Simulation summary

| compound | space group | case | method | remark | theoretical energy gap [eV] |
|---|---|---|---|---|---|
| La3O4Br | P4/mmm, No. 123 | - | DD-PBE0+SOC | - | 4.58 |
| MgAl2Se4 | I-42m | +3% biaxial strain in the (001) plane, other dimensions held | QSGW | - | 3.88 |
| HgGaBr | P3m1 | on the lattice of HgGaCl | HSE | doubtful: the gap is so narrow that the bands may be crossed or inverted | 0.14 |
| Ni2CuSn | I4/mmm, No. 139 | +1% biaxial strain in the (001) plane | GGA-PBEsol | - | 0.00 |
| Ti3CoRh2 | P4/mmm, No. 123 | - | HSE | - | 0.00 |
| AlGaTe5 | I-4, No. 82 | - | DD-RSH-CAM | - | 1.81 |
| ordered IrPTe0.75S0.25 | R3, No. 146 | +3% biaxial strain in the (0001) plane, other dimensions held | HSE | - | 1.58 |
| InAl2N3 | P-3m1, No. 164 | +1% uniaxial strain along [1-100] | GLLB-SC | - | 4.07 |